Calculations on Sc₃MgAs₄ (Pm3̄m) with DFT-r2SCAN yield a magnetic moment per atom of 0.0 μB per atom.

Calculations on CsNbTeO₆(110) surface (P4₁22) with DFT-r2SCAN yield a surface formation energy of 1.0 J/m².

With r2SCAN+rVV10, we obtain for CsIr₂Si₂(001) surface (I4/mmm) a surface formation energy of 0.5 J/m².

Calculations on ordered MgTe₀.₂₅Se₀.₇₅ (Pmn2₁) with r2SCAN+rVV10 yield a ρ of 3.46 g/cm³, a formation energy ΔEcp relative to the most competing phases of 30 meV/atom and a cohesive energy Ec of 3.57 eV per atom.

Calculations on LaNi₃ (Pmma) with r2SCAN+rVV10 (remark: the magnetic order is undecided) yield a maximum local magnetic moment of 0.33 Bohr magnetons, a saturation magnetisation μ_0M_s of 0.10 T, an absolute DOS spin polarization at EF of 45 % and a ferromagnetic stabilization energy relative to the lowest competing magnetic order of 1.7 meV per magnetic atom.

Calculations on CoGeO₄(010) surface (Cmmm) with DFT-r2SCAN yield a surface formation energy of 1.2 J/m².

Calculations on Ba₂Zn(BO₃)₂ (C2/m) with DFT-r2SCAN yield an enthalpy of formation of -2.7 eV per atom.

Calculations on Mg11As4Se5 (I-4m2) with r2SCANh yield a theoretical band gap of 2.4 eV.

With DFT-r2SCAN, we obtain for KTi₄O₆ (P2₁/m) a ρ of 3.93 g/cm³, a formation energy ΔEcp relative to the most competing phases of 91 meV/atom, a cohesive energy Ec of 6.18 eV per atom and a total density of states (TDOS) at EF of 0.21 per eV per atom.

With DFT-HSE06, we obtain for Sr2LaTaO6 (P21/c) a theoretical direct band gap of 5.50 eV.

With DFT-r2SCAN, we obtain for Na3CrGe12Te16 (R3m) an enthalpy of formation of -0.2 eV per atom.

Calculations on Ni₆IrZn₃Al₂ (P1) with DFT-r2SCAN yield a G of 80 GPa and a Young's modulus of 210 GPa.